[RPBE//r²SCAN+rVV10] non-crystalline SiO₂ with free OH at an areal density of 1.4 nm⁻², etch step (*O)3Si(OH) + H2O(g) → (*O)2Si(OH)2 + *OH (H2O breaking the Si-O back bond, with a neighbouring group of the surface as the proton's relay), four-coordinate Si site, Si-O = 1.62/1.64/1.64/1.66 Å in the initial state, 1.64 Å bond dissociates, 1.45 nm² periodic cell (remark: r2SCAN+rVV10 missed its lab check on barriers; a higher saddle may lie on the way; one patch of a glass that a learned potential made; one site of one small amorphous model; other bonds change too; the barrier may be largely the molecule's release from another site; the surface is metastable, as it has a lower form): activation energy from the adsorbed state = 2.48 eV, ETS (relative to separated reactants) = 1.92 eV, reverse activation energy = 1.95 eV